Within r2SCAN-D4/SMD//B3LYP-D4, Si–Ge oxidation by HO₂⁻(aq) in SiGe modeled as the SiF₃-Ge(SiH₃)₃ cluster (3 further explicit waters, etchant at 1 mol/L, multistep oxidation) (remark: this method missed its lab check; ωB97M-V's barriers for Ge and SiGe are far above those from measured etch rates) is found to have a Gibbs energy barrier at 25 °C (largest rise from the reactants or any minimum reached first) of 18.1 kJ/mol and a log10 of the Eyring rate per bond in s⁻¹ (25 °C, 1 mol/L of etchant) of 9.6. Within PBE0-D3(BJ)//ωB97X-D3(BJ), the initial complex formed between WO₂Cl₂ and CH₃SH in the gas phase before protolytic cleavage to WO₂(CH₃S)Cl and HCl (singlet) (remark: not checked against measurements) is found to have an enthalpy at 298 K relative to the separated reactants of -47.3 kJ/mol. Within HSE06 (partly with r2SCAN force constants) + T-matrix and Boltzmann transport, N in an interstitial position (Nᵢ) in wurtzite beryllia (P6₃mc, #186) (charge -1, no free-carrier scattering, 1e20 defects/cm³) (remark: the same calculation in r2SCAN missed its lab check on dopants that give free carriers; the defect's scattering is probably a little low) is found to have a mean phonon-defect scattering rate (3 THz) of 2.9 ns⁻¹, a mean phonon-defect scattering rate (4 THz) of 12 ns⁻¹, a mean phonon-defect scattering rate (6 THz) of 220 ns⁻¹, a mean phonon-defect scattering rate (8 THz) of 160 ns⁻¹, a mean phonon-defect scattering rate (12 THz) of 130 ns⁻¹ and a mean phonon-defect scattering rate (16 THz) of 120 ns⁻¹. An O atom (of a hydroxyl; neighbours Zn at 2.05 Å (which has 5 O), In at 2.26 Å (6 O), In at 2.27 Å (6 O); H at 0.968 Å; 0.97 Å from the defect) at interstitial H (charge +1; as a hydroxyl; nearest metals Zn at 2.5 Å, In at 2.7 Å, In at 2.8 Å, In at 2.8 Å and In at 3.4 Å) in amorphous In-Ga-Zn oxide (In:Ga:Zn = 10:1:1) was studied in r2SCAN ΔSCF (remark: a learned potential made the glass; without the cell's charged background, about 0.2 eV higher per unit of positive charge), where its core-level O 1s binding-energy shift (relative to its element's mean in the defect-free film) equals 1.81 eV.